DFT results

With BEEF-vdW, we obtain for monoclinic NiC2N2S2 in C2/m a magnetic moment of 0.29 μ_B/atom.

Calculations on tetragonal Rh4V3Ta in I4/mmm with r²SCAN yield a ΔHf of -0.41 eV/atom.

With HSE, we obtain for monoclinic Cd3ZnMg2Se3Te3 in Cm a ΔHf of -0.84 eV/atom.

Calculations on tetragonal Au5GeSb in P4/mmm with GGA-PBEsol yield an atomic volume of 19.0 Å³ per atom.

With MS2, we obtain for hexagonal Al3CuNiPdY3 in P-6 (remark: doubtful: it includes the strain energy of another functional's geometry) a ΔHf of -0.65 eV/atom.

With r²SCAN, we obtain for hexagonal SnNiMo in P63/mmc (remark: doubtful: a missing or small moment may come from starting with too little spin, or none) a bulk resistivity × MFP, c direction of 9.617 10⁻¹⁶ Ω m².

Calculations on orthorhombic CdAuCsSe2 in Cmme ((001) biaxial strain, ε = +1.5%) with r²SCAN yield a longest Cd bond length in the first coordination shell of 2.711 Å and an out-of-plane strain ε⊥ for the (001) orientation of -1.529 %.

Calculations on trigonal Zr2HfSiC4 in P3m1 ((11-20) biaxial strain, ε = -1.5%) with r²SCAN yield a lattice parameter along the a axis of 3.436 Å, a c of 11.26 Å, a mass density of 6.208 g/cm³, a mean nearest-neighbor separation of 2.055 Å, a shortest Si–neighbor distance in the first coordination shell of 1.875 Å and a longest Si bond length in the first coordination shell of 2.093 Å.

Calculations on rhombohedral CdMgTe2 in R3m (under uniaxial strain of -3% in the [0001] direction) with GLLB-SC yield a calculated band-gap energy of 2.17 eV.

Calculations on tetragonal AlMgGa4Ni6 in I4/mmm with GGA-PBEsol yield an elastic stiffness constant C33 of 182.2 GPa, an elastic stiffness constant C44 of 99.73 GPa, a Poisson's ratio (Voigt–Reuss–Hill average) of 0.344, a polycrystalline longitudinal sound velocity of 5.401 km/s, a transverse sound velocity vt of the polycrystalline aggregate of 2.634 km/s and a θD^el of 383.8 K.

With SCAN+rVV10, we obtain for orthorhombic SnHgPb2S4 in Pmm2 a DOS within ~0.2 eV of EF of 0.111 states/eV per atom.

With r2SCAN+SOC, we obtain for monoclinic Ga3Ti4Si5 in Cm (remark: doubtful: it includes the strain energy of another functional's geometry) a ΔHf of -0.49 eV/atom.

With HSE, we obtain for rhombohedral Al3B2P3As2 in R3m ((0001) biaxial strain, ε = +1.5%) an out-of-plane strain ε⊥ for the (0001) orientation of -0.614 %.

Calculations on hexagonal Ru2Si in P-62m (cell parameters taken from Pd2Si) with HSE yield a magnetic moment of 0.31 μ_B/atom.

With MACE-MPA-0 (machine-learned potential), we obtain for Rb2NaTa3O9 in P-3m1 a lowest zone-centre optic mode frequency (negative when imaginary) of -87.57 1/cm.

With optB88-vdW, we obtain for rhombohedral YInSc2N4 in R3m a calculated direct gap Eg,dir of 1.563 eV.

With GGA-PBEsol, we obtain for hexagonal WN2 (tungsten dinitride) in P-6m2 ((10-10) biaxial strain, ε = +2.4%) (remark: doubtful) a mean high-frequency relative permittivity of 14.42 and a long-wavelength index of refraction (isotropic average) of 3.797.

Calculations on rhombohedral Al4Cu in R-3m with optPBE-vdW yield a DOS within ~0.2 eV of EF of 0.377 states/eV per atom.

With GGA-PBEsol, we obtain for trigonal Nb4CSb2P in P-3m1 a bulk modulus B0 of 163 GPa.

With GGA-PBEsol, we obtain for trigonal Al2GaAs3 in P3m1 ((11-20) biaxial strain, ε = +1.6%) an energy difference ΔE with respect to the unstrained lattice of 5.280 meV/atom and a mean in-plane normal stress in the tension-positive convention of 2.305 GPa.

With SCAN+rVV10, we obtain for orthorhombic AlGaScN3 in Imm2 a harmonic average of the effective mass of holes over crystal directions of 0.508 m_e.

Calculations on LaGa6Zn in P4/mmm with PET-MAD-S 1.6 (machine-learned potential) yield a lowest zone-centre optic mode frequency (negative when imaginary) of 27.54 1/cm.

With PET-OMAD-S (machine-learned potential), we obtain for tetragonal BSi2As in I-42d (remark: without LO-TO splitting) a highest Γ-point phonon frequency of 754 1/cm.

With GGA-PBEsol, we obtain for chalcopyrite magnesium silicon diphosphide ([100] axis strained by +3%, remaining dimensions unchanged) an energy difference ΔE with respect to the unstrained lattice of 6.961 meV/atom and a uniaxial stress σ (positive in tension) of 3.596 GPa.